Q: What does RPBE on rescaled r2SCAN geometries give for a free-standing (112̄0) slab, 0.27 nm thick, of Ru [P6₃/mmc] (2-atomic-layer film with current flowing along [0001] at 300 K) (remark: not checked against measurements; functionals differ widely on its moments)?
A: The width-normalised Sharvin conductance GSh/W is 3.47 G₀/nm, the area-normalized ballistic conductance is 0.982 ×10¹⁵ S/m², the area-normalized ballistic conductance relative to bulk is 0.595, the σ/σ_bulk (same constant τ) is 0.217 and the percentage of ballistic conductance carried by majority-spin electrons is 44 %.

Q: What does rev-vdW-DF2//r2SCAN+rVV10 give for Si(111) with top-site H termination (one H per top Si atom) and 5.2 I per nm² substituted for H (1.15 nm² slab cell) (remark: r2SCAN+rVV10 missed its lab check on level shifts)?
A: The vacuum potential energy step change from the unmodified surface, relative to the deep-slab potential is 0.35 eV.

Task: estimate the rev-vdW-DF2//r2SCAN+rVV10 result for HfCl4 adsorbed on a full inhibitor layer of acetic acid (bound by AcOH → C2H3O* + O* + ½ H2; 3.9 per nm²), less one molecule per cell, on clean (110) facet of Mo (in-plane cell area 1.54 nm²) (remark: not checked against measurements).
Answer: molecular adsorption energy (negative if bound) -2.20 eV

Q: What does DFT-LDA give for Ti-doped t-ZrO₂ (P42/nmc, 6.25% Ti on cation sites) (epitaxial constraint: polar phase (111), biaxial strain -3%, orientation of lowest energy for this phase, 1 SQS, Zr₃₀Ti₂O₆₄) (remark: the same calculation in r2SCAN+rVV10 missed its lab check)?
A: The ⟨ε^S⟩, static relative permittivity is 32.8, the out-of-plane static dielectric constant (constant strain, fourfold axis ~55° from the surface normal) is 37.4, the smallest principal static relative permittivity, strain-clamped is 19.5, the intermediate principal component of the static permittivity tensor (clamped) is 34.6 and the largest principal static εr at constant strain is 44.3.